First-principles data

| compound | case | theory | remark | result |
|---|---|---|---|---|
| gas-phase reaction Rh(OAc)3 + H2 → RhH(OAc)2 + AcOH | - | transition-state theory on r2SCAN-D4//PBE0-D3(BJ) | not checked against measurements; oxidative addition wasn't searched | decadic logarithm of the rate per molecule (s⁻¹) at T = 200 °C with 100 Pa of the co-reactant -2.3; decadic logarithm of the rate per molecule (s⁻¹) at T = 300 °C with 100 Pa of the co-reactant -0.9; decadic logarithm of the rate per molecule (s⁻¹) at T = 400 °C with 100 Pa of the co-reactant 0.0 |
| gas-phase reaction Rh(Me-amd)(C2H4)2 + NH3 → Rh(NH2)(C2H4)2 + HMe-amd | Me-amd: N,N'-dimethylacetamidinato | transition-state theory on PBE0-D3(BJ) | not checked against measurements; the saddle lies below the separated products; the barrier from the reactants' complex may be much higher | decadic logarithm of the rate per molecule (s⁻¹) at T = 300 °C with 100 Pa of the co-reactant -2.4; decadic logarithm of the rate per molecule (s⁻¹) at T = 400 °C with 100 Pa of the co-reactant -0.7 |